Relaxed structures from a DFT study of the aqueous cleavage of the Si-N bond of Si(NH2)2(OH)-N(SiH3)2 (a cluster model of silicon nitride) by water (helped by NH3); 3 further explicit waters

They can include metastable forms and fragments. Learned potentials proposed many of the starting structures.

The reactants' complex (22 H, 4 N, 5 O and 3 Si atoms, singlet), relaxed in B3LYP-D4 in a continuum of water:
34
pbc="F F F"
N 1.638 0.867 -0.905
Si 0.064 0.174 -0.841
N 0.275 -1.356 -1.658
O -0.615 -0.115 0.586
N -0.961 1.318 -1.694
Si -2.441 1.809 -0.934
Si -0.428 1.973 -3.209
O 2.21 -2.809 -0.248
N 0.829 -1.855 2.088
O 2.013 0.272 3.652
O -2.604 -1.871 0.773
O -0.154 1.536 2.58
H 2.446 0.308 -0.635
H 1.771 1.836 -0.623
H 0.607 -1.309 -2.622
H 2.829 0.63 3.274
H 2.12 -3.742 -0.491
H -3.366 0.672 -0.694
H -2.226 2.505 0.36
H -3.125 2.766 -1.844
H 0.435 3.174 -3.051
H 0.347 0.954 -3.96
H -1.6 2.373 -4.029
H -0.54 -1.972 -1.636
H 1.529 -2.328 -0.804
H 1.397 -1.264 2.725
H 1.435 -2.351 1.406
H 0.282 -2.531 2.629
H -0.356 0.952 1.782
H 1.285 0.832 3.276
H -1.878 -1.187 0.683
H -3.359 -1.482 0.309
H 0.191 -1.209 1.531
H -0.049 2.43 2.224

The products' complex (22 H, 4 N, 5 O and 3 Si atoms, singlet), relaxed in B3LYP-D4 in a continuum of water:
34
pbc="F F F"
N 2.596 1.061 2.208
Si 1.429 -0.342 1.446
N 0.245 -1.878 0.913
O 2.644 -1.42 1.882
N -0.965 1.958 -0.28
Si -2.212 1.745 0.883
Si -1.009 2.799 -1.779
O 1.365 0.346 0.011
N -2.203 -1.054 -1.985
O 0.567 -0.71 -2.242
O 0.346 0.079 2.665
O 1.419 -3.171 -1.559
H 2.842 0.913 3.191
H 3.473 1.128 1.685
H 0.032 -2.543 1.663
H 0.665 -2.42 0.14
H -0.106 1.382 -0.137
H -2.484 0.305 1.145
H -1.906 2.375 2.196
H -3.452 2.372 0.356
H -1.621 2.026 -2.897
H -1.806 4.047 -1.638
H 0.376 3.145 -2.187
H -2.605 -1.81 -2.544
H 0.858 -0.295 -1.367
H -0.474 -0.427 2.74
H -2.451 -1.246 -1.012
H -2.698 -0.199 -2.248
H -0.42 -0.824 -2.16
H 2.523 -2.354 1.662
H -0.652 -1.534 0.559
H 2.147 1.979 2.146
H 2.387 -3.156 -1.548
H 1.15 -2.275 -1.906

An intermediate (22 H, 4 N, 5 O and 3 Si atoms, singlet), relaxed in B3LYP-D4 in a continuum of water:
34
pbc="F F F"
N 0.533 1.665 -0.168
Si 0.213 -0.345 -0.033
N 0.032 -2.342 0.069
O -0.519 -0.151 1.38
N -0.791 -0.293 -1.489
Si -0.022 -0.448 -3.032
Si -2.499 -0.102 -1.278
O -1.83 1.993 2.195
N 3.715 1.295 -0.652
O 1.09 -0.03 3.506
O 1.819 -0.621 -0.302
O -2.219 -1.824 2.503
H -0.354 2.166 -0.08
H 0.961 1.975 -1.045
H 0.399 -2.822 -0.757
H 0.541 -2.714 0.876
H -1.335 1.186 1.861
H 0.65 -1.766 -3.186
H -1.035 -0.311 -4.106
H 1.018 0.598 -3.225
H -2.834 1.186 -0.615
H -3.162 -0.133 -2.604
H -3.072 -1.189 -0.44
H 3.552 1.91 -1.454
H -2.49 2.17 1.509
H 2.478 0.132 -0.423
H 3.856 1.905 0.157
H 4.609 0.829 -0.823
H 0.474 -0.079 2.719
H 0.505 -0.028 4.277
H -0.942 -2.636 0.18
H 1.13 2.006 0.591
H -1.57 -1.202 2.054
H -2.901 -1.98 1.834

An intermediate (22 H, 4 N, 5 O and 3 Si atoms, singlet), relaxed in B3LYP-D4 in a continuum of water:
34
pbc="F F F"
N 1.723 1.522 -0.473
Si 0.484 0.484 0.12
N 2.202 -0.727 0.806
O -0.065 -0.903 -0.524
N 0.103 0.683 1.849
Si 0.84 1.991 2.696
Si -1.003 -0.437 2.553
O -1.192 1.394 -3.19
N -2.512 -1.078 -1.201
O 0.414 -3.439 -0.043
O -0.824 1.475 -0.529
O 0.407 -0.966 -3.206
H 1.501 2.326 -1.051
H 2.722 1.366 -0.394
H 2.721 -1.131 0.022
H 2.877 -0.227 1.388
H -0.78 2.182 -3.573
H 0.54 3.308 2.071
H 2.322 1.868 2.758
H 0.331 2.024 4.091
H -0.454 -1.819 2.609
H -2.282 -0.513 1.797
H -1.318 -0.02 3.943
H 1.857 -1.512 1.36
H -1.049 1.477 -2.206
H -2.584 -1.204 -2.215
H -2.957 -1.878 -0.741
H -1.417 -0.979 -0.886
H 0.267 -2.459 -0.216
H 0.781 -3.783 -0.869
H -0.849 2.378 -0.183
H -3.021 -0.228 -0.943
H 0.326 -1.02 -2.219
H -0.109 -0.156 -3.401

An intermediate (22 H, 4 N, 5 O and 3 Si atoms, singlet), relaxed in B3LYP-D4 in a continuum of water:
34
pbc="F F F"
N 1.394 -0.07 -1.276
Si -0.011 0.362 -0.333
N -1.091 -0.462 -1.923
O -0.933 -0.696 0.555
N -0.785 1.918 -0.684
Si -0.04 2.965 -1.84
Si -2.217 2.324 0.197
O 0.928 0.852 1.056
N -0.767 -0.881 3.247
O 2.567 -1.172 2.003
O 2.105 -2.667 -0.406
O -0.596 -3.396 -0.02
H 1.347 -0.157 -2.288
H 1.872 -1.781 -0.8
H -2.093 -0.377 -1.742
H -0.918 -0.011 -2.826
H -0.822 -0.707 1.564
H 0.032 2.334 -3.186
H 1.354 3.313 -1.452
H -0.824 4.219 -1.951
H -2.019 2.191 1.664
H -3.361 1.445 -0.169
H -2.6 3.726 -0.103
H -0.902 -1.461 -2.046
H 1.457 1.65 0.918
H -0.795 0.024 3.721
H -1.52 -1.446 3.645
H 0.113 -1.326 3.517
H 1.996 -0.423 1.706
H 2.279 0.357 -1.007
H 2.526 -1.799 1.254
H 2.783 -3.043 -0.988
H 0.365 -3.339 -0.201
H -0.823 -2.463 0.195
